Simulation summary

interstitial hydrogen in amorphous indium gallium zinc oxide (In:Ga:Zn = 2:1:3), mean over O sites bonded to 4 In by DFT-r2SCAN (remark: a learned potential made the glass; not checked against measurements) => ΔE relative to the O-site average, q = +1 0.13 eV
(benzene)(1,3-cyclohexadiene)ruthenium adsorbed on Ru(0001), with a full layer of H in fcc hollows, coverage 0.99 per nm², intact by r2SCAN+rVV10 => shortest nonbonded C···Ru distance between adsorbate C and surface Ru 3.62 angstrom, largest Ru-C bond length change, adsorbed minus free molecule 0.018 angstrom
a-In–Ga–Zn–O with cation ratio In:Ga:Zn = 1:1:4, metal atom (of those within 4 Å) whose 1s level changes most at interstitial H (charge +1) by HSE06 ΔSCF on r2SCAN geometries (remark: not checked against measurements; a learned potential made the glass; without the cell's charged background, about 0.2 eV higher per unit of positive charge; most sites include a lasting rearrangement of the glass) => average In 3d binding energy shift for 4 sites occupied by In, with respect to the In average in the defect-free film 0.43 eV, minimum In 3d core-level shift (CLS) across 4 In sites, referenced to the mean In binding energy in the defect-free film 0.11 eV, In 3d chemical shift with respect to the average In 3d binding energy in the defect-free film, highest of 4 sites where that atom is indium 0.76 eV
the gas-phase abstraction SiH3N(CH3)2 + O → SiH2N(CH3)2 + OH by ωB97X-D3(BJ) => length of the newly formed O–H bond in the second product 0.98 angstrom, BO_Mayer(O–H) of the new bond in product 2 0.99, Hirshfeld charge on O in the second product -0.17 e